Calculated properties

* Cu (space group Fm-3m), Cl-H pair (Cl on Cu's site and interstitial H), 108-site supercell: RPBE on rescaled r²SCAN geometries (remark: not checked against measurements) binding energy (of the most stable configuration found, positive if they attract) 0.077 eV
* bare Ru(0001), reaction Ru(chd)(CO)3 → Ru(chd)(CO)3* (between the inhibitors; Ru(chd)(CO)3 = tricarbonyl(1,3-cyclohexadiene)ruthenium) at a full inhibitor layer of 3-hexyne (bound by hexyne → C6H9* + ½ H2; 3.2 per nm²), less one molecule per cell,, 1.57 nm² cell, gas at 10 Pa: transition-state theory on r²SCAN+rVV10 (remark: not checked against measurements; from a constrained structure, not a true saddle; other bonds change too; the inhibitors move aside, over an unknown barrier; the top may be a constrained point on the way into the layer; with estimated vibrations) log10 of the reverse rate constant in s⁻¹ (250 °C) -12.2